Calculated properties

VCr in Fd-3m, cubic
functional: LDA
density of states within about 0.2 eV of the Fermi level: 0.930 states/eV per atom
mean Fermi velocity: 4.630 10⁵ m/s

Nb5Ga3, (101)-oriented film, about 11 Å thick, with hafnium in place of the outermost niobium
functional: r2SCAN
density of states within about 0.2 eV of the Fermi level: 0.798 states/eV per atom

AgSbSe3 in C2/m
functional: r2SCAN+SOC
density of states within about 0.2 eV of the Fermi level: 0.514 states/eV per atom

Pt2Al, (100)-oriented film, about 11 Å thick, with gold in place of the outermost platinum
functional: HSE06
density of states within about 0.2 eV of the Fermi level: 0.325 states/eV per atom

NbMoN2 in P6_3/mmc, hexagonal, (11-20) face, t_film = 7.2 Å
functional: LDA
density of states within about 0.2 eV of the Fermi level: 0.616 states/eV per atom

V2MoFe in Fm-3m, cubic
functional: HISS+SOC
density of states within about 0.2 eV of the Fermi level: 0.225 states/eV per atom

Sn2HgBi2 in P-1, triclinic, (100) face, t_film = 17.6 Å
functional: PBEsol
density of states within about 0.2 eV of the Fermi level: 0.487 states/eV per atom

TaNb4Mn5 in P4/mmm, tetragonal, (101) face, t_film = 5.9 Å
functional: HSE06
density of states within about 0.2 eV of the Fermi level: 0.485 states/eV per atom